Simulation summary

monoclinic HfO2 in P21/c, Ta-La pair (Ta_Hf–La_Hf), charge -1, spin 1/2, about C1 symmetry, nucleus: Hf with 7 O at 2.05 to 2.23 Å, 3.39 Å from the atom with the most spin
functional: DFT-HSE06
remark: hardly checked against measurements for such a metal; the isotropic part lacks core polarization
isotropic ¹⁷⁷Hf hyperfine coupling a: 21.5 MHz
axial ¹⁷⁷Hf hyperfine coupling b (A∥ = a + 2b): -0.40 MHz

alpha-cristobalite SiO2 (101) surface carrying 4.9 × 10¹⁴ single silanols/cm², band of the O-H stretch of weakly hydrogen-bonded OH bonded to Si (the lower in wavenumber of 2 such; one mode per cell) at the reacting site before the step O-H* + Ru(EtCp)(dmpd) → O-Ru(EtCp)* + Hdmpd (dmpd = 2,4-dimethylpentadienyl), cell area 1.6 nm²
functional: rev-vdW-DF2
remark: not checked against measurements
infrared intensity (per cell, field normal to the surface): 17 km/mol